First-principles data

bare Cu(111) versus α-cristobalite SiO2(101) with 4.9 single silanols per nm², initial uptake of tetrakis(ethylmethylamido)hafnium with no inhibitor, precursor partial pressure 10 Pa by transition-state theory on optB88-vdW//r2SCAN+rVV10 (no better than guessing on published processes) (remark: r2SCAN+rVV10 missed its lab check on sticking probabilities; first steps on ideal surfaces, not a film's selectivity; this approach missed its lab check on selectivity; uptake on Cu(111) may be too high; uptake on hydroxylated cristobalite may be too high) -> log10 of the adsorption rate ratio Cu(111)/hydroxylated cristobalite at 150 °C 0.0, log10 of the adsorption rate ratio Cu(111)/hydroxylated cristobalite at 250 °C 0.0, log10 of the adsorption rate ratio Cu(111)/hydroxylated cristobalite at 350 °C -0.3